Calculated properties

lithium tetrachlorogallate (space group P21/c, monoclinic); HSE; calculated VBM–CBM gap 6.06 eV
K6SrO4 (space group P63mc, hexagonal); HSE; calculated VBM–CBM gap 3.35 eV
C7H6N4S (space group P-1, triclinic); r2SCAN+rVV10; calculated VBM–CBM gap 2.14 eV
C11H10BF2IN2 (space group P-1, triclinic); HSE; calculated VBM–CBM gap 2.35 eV
Y5PdSb2 (space group Pnma, orthorhombic); r2SCAN+rVV10; calculated VBM–CBM gap 0.00 eV
ZnIn2Te4 (space group P-42m); HSE; calculated VBM–CBM gap 1.53 eV [lab value: ZnIn2Te4 (I-4): band gap 1.4 eV (indirect, photoconductivity)]
Sr3Al2Sb4 (space group C2/m); r2SCAN+rVV10; calculated VBM–CBM gap 0.00 eV
SrPb2Se3 (space group Immm); HSE; calculated VBM–CBM gap 1.79 eV
BaSrCaWO6 (space group P222, orthorhombic); r²SCAN; calculated VBM–CBM gap 3.34 eV
PdGeS3 (space group Cmc21); r2SCAN+rVV10; calculated VBM–CBM gap 0.79 eV
Rb2Mg2HF5 (space group P4/mmm, tetragonal); HSE; calculated VBM–CBM gap 7.48 eV
gadolinium diiodide (space group R3m, rhombohedral); HSE; calculated VBM–CBM gap 0.79 eV